First-principles data

Ru(0001) surface with a monolayer of hydrogen adsorbed at fcc hollow sites, surface Ru atom (bonded to 2 H and 9 Ru; level with the adsorbate-free surface's top heavy atom; one of 3 alike) beside reacted Ta(NMe2)5 (turned into C10H31N5Ta (with H from the slab, with no bond to the surface)), adsorbed at an areal density of 0.99/nm² by r²SCAN on r²SCAN+rVV10 geometries (remark: other products may be lower) -> Bader charge of Ru (ground state) 0.10 e, Bader charge of Ru (with the core hole, counting its charge) -0.20 e
bare RuAl(110) surface, surface Ru atom (bonded to 6 Al and 4 Ru, and to O of the adsorbate; level with the adsorbate-free surface's top heavy atom) beside intact adsorbed HCOOH, adsorbed at an areal density of 1.00/nm² by r²SCAN on r²SCAN+rVV10 geometries (remark: at best metastable, as a reacted form is lower) -> Bader charge of Ru (ground state) -1.53 e, Bader charge of Ru (with the core hole, counting its charge) -1.40 e
isolated Ru atom on a suspended pristine 1H-MoS2 monolayer, in its adsorbed configuration by r²SCAN+rVV10 -> Bader charge of Ru 0.43 e, Hirshfeld moment of Ru 1.29 μB, net spin moment 2 μB, shortest Ru-S distance 2.24 Å, shortest Ru-Mo distance 2.70 Å